Calculated properties

compound; symmetry; system; theory; remark; result
In2O3 (Ia-3) with I on 4.17% of the O sites (1.9×10²¹ cm⁻³); -; periodic array of neutral dopants, at the undoped r2SCAN lattice, no spin-orbit coupling; LAK on r²SCAN geometries; the same calculation in HSE06 missed its lab check; computed doping-induced band gap change between the host-like band edges 0.164 eV
amorphous In-Zn-O with In:Zn = 5:1; -; "In atom (neighbours O at 2.15, 2.21, 2.21, 2.25, 2.28 and 2.32 Å; nearest metal Zn at 3.23 Å; 6.36 Å from the defect) at an O vacancy holding one H (charge 0; as H on metal; the missing O was bonded to 4 In; nearest metals In at 1.8 Å, In at 2.4 Å, In at 2.7 Å, In at 2.7 Å and Zn at 3.4 Å)"; LAK on r²SCAN geometries; "a learned potential made the glass; it may ionize in a larger cell; this form is never the stable one in HSE06"; "local s spin magnetization inside the PAW sphere 0.002 electrons; p spin population ρp inside the atom's PAW sphere 0.001 electrons; on-site d spin population (PAW sphere) 0.000 electrons"
isolated Co atom dissolved in a-SiOₓ of composition x = 1.75; -; charge state +2, EF at midgap, averaged over the lowest-energy site of each cell; r²SCAN+rVV10 on r²SCAN geometries; "not checked against measurements; the glass is a bond-switching model"; "solution energy with bulk cobalt as the reference state 5.10 eV; solution energy with a gas-phase Co atom as reference 0.20 eV"
added Co atom in a-Ta2O5; -; averaged over the lowest-energy site in each cell; PBEsol on r²SCAN geometries; "not checked against measurements; a learned potential made the glass"; "(3+/2+) charge transition level above the VBM 1.10 eV; (2+/+) charge transition level above the VBM 2.19 eV"
Co; P63/mmc; S trapped at a vacancy, ferromagnetic, S next to 12 Co; RPBE; -; "shortest S-Co interatomic distance 2.53 Å; distance from S to the nearest ideal Co lattice site (vacant) 0.00 Å"
cubic Zn4SeS3; P-43m, #215; Ta_i defect, alloy with an ordered atomic arrangement; r²SCAN with HSE06 band edges; "a lower state may be missing; spin-orbit coupling matters here, and is left out; less sure for a partly filled d or f shell; an unsure finite-size correction; the host's gap may be too narrow"; "(3+/2+) charge transition level above the VBM 0.64 eV; (3+/2+) charge transition level below the CBM 2.39 eV"
amorphous SiO2 with a surface OH density of 4.1 nm⁻²; -; etch step (*O)3SiF + Cl2(g) → (*O)2SiClF + *OCl (Cl2 breaking the Si-O back bond), attack on the 1.63 Å bond of the Si with pre-reaction bonds to F (1.59 Å) and O (1.60, 1.63, 1.63 Å), in a cell of 1.45 nm²; HSE06-D3(BJ)//r²SCAN+rVV10; "one patch of a glass that a learned potential made; one site of one small amorphous model; the reference surface relaxed to a lower form; the surface is metastable, as it has a lower form"; "computed HOMO–LUMO gap of the thin slab before the step, including surface states 7.41 eV; pre-reaction highest occupied energy level of the slab with respect to vacuum -9.22 eV; slab LUMO energy vs. vacuum before the reaction step -1.80 eV; computed post-reaction thin-slab bandgap (products adsorbed, surface states included) 5.51 eV"
Cl in-diffusion at Si-terminated PtSi(011); -; axes b < a < c, 1.3 Cl atoms/nm², from its most stable site on the surface to that 2.37 to 4.73 Å deep; r²SCAN+rVV10 + harmonic transition-state theory on rescaled rev-vdW-DF2 geometries and vibrations; "not checked against measurements; rough, as the saddle is mainly a motion of other atoms; the saddle leads to a state with a displaced host atom"; "lg(k/s⁻¹) at 200 °C -65.6; lg(k/s⁻¹) at 300 °C -52.1; lg(k/s⁻¹) at 400 °C -42.6"